DFT results

Formula  Space group  Case  Theory  Remark  Result
CuCd2GaS4  I-4  -  PET-OMAD-S (machine-learned potential)  -  bulk modulus 70 GPa
Sc3TiIn4  I4/mmm  fixed LuSc3In4 cell  optB88-vdW  -  magnetic moment 0.3 μB/atom
YZrIr2Al  I-4m2  -  AM05  -  formation energy -0.8 eV/atom
PtSbSe  Pmn21  -  PET-MAD-S 1.6 (machine-learned potential)  -  formation energy -0.4 eV/atom
V4Fe3Co3Al2  I4/mmm  -  MACE-MPA-0 (machine-learned potential)  -  volume 12 Å³/atom
RhAl3  P63/mmc  -  DFT (r2SCAN)  -  volume 15 Å³/atom
TiIrCoAl  F-43m  -  hybrid DFT (HSE06)  without LO-TO splitting  highest zone-center phonon 325 cm-1
CdHg2SeTe2  I-4m2  -  PBEsol+SOC  without LO-TO splitting  highest zone-center phonon 157 cm-1